Simulation summary

* MgO in #225, +3% shear strain between [001] and [110]: PBEsol effective mass of electrons 0.34 m_0
* zinc-blende AlAs in F-43m, -3.6% uniaxial strain along [110]: PBEsol effective mass of electrons 0.31 m_0; vs lab value: unstrained AlAs (F-43m): electron mass = 0.71 m_e (low temperature)